With LDA, we obtain for Be₂SeTe (space group I4̄2d) (remark: doubtful: it includes the strain energy of another functional's geometry) an E_f of -0.56 eV per atom. With MACE-MPA-0 (machine-learned potential), we obtain for CsKSeS (space group P3m1) an E_f of -0.94 eV per atom. Calculations on RuW₂N₃ (space group Cm) with r²SCAN yield an E_f of -0.17 eV per atom. With r²SCAN, we obtain for Fr₂Se₂S (space group Cmc2₁) an E_f of -0.92 eV per atom. With PET-OMAD-S (machine-learned potential), we obtain for CaAl₂P₂ (space group R3̄m) an E_f of -0.75 eV per atom. Calculations on RbAuS₂ (space group P4/mbm) with PBEsol yield an E_f of -0.61 eV per atom. Calculations on AsCrF6 (space group R-3) with RPA@r2SCAN yield an E_f of -2.36 eV per atom. Calculations on La₂Hf₂O₇ (space group C2/m) with r²SCAN yield an E_f of -3.78 eV per atom. With PBEsol, we obtain for HfZrTi₂P₂ (space group I4mm) an E_f of -1.25 eV per atom. In experiments on AuIn (phase not stated), the formation enthalpy is -10.8 kcal/mol, or -0.234 eV/atom (298.15 K). With RPA@r2SCAN, we obtain for AuIn (space group P6₃/mmc) an E_f of -0.22 eV per atom. With HSE06, we obtain for SrNiSO₆ (space group P312) an E_f of -1.44 eV per atom. Calculations on LuAl (space group Pm3̄m) with SevenNet-l3i5 (machine-learned potential) yield an E_f of -0.40 eV per atom. With PET-OMAD-S (machine-learned potential), we obtain for Cd3STe2 (space group P-3m1) an E_f of -0.32 eV per atom. With PET-OMAD-S (machine-learned potential), we obtain for In2Ga2Sb3As (space group P4mm) an E_f of 0.03 eV per atom. With SevenNet-l3i5 (machine-learned potential), we obtain for Ge₄Se₃Te (space group Cmmm) an E_f of -0.17 eV per atom. Experiment gives ZrC (Fm-3m) a formation enthalpy of -44.1 kcal/mol (298 K). With MS2, we obtain for rock-salt ZrC an E_f of -0.96 eV per atom.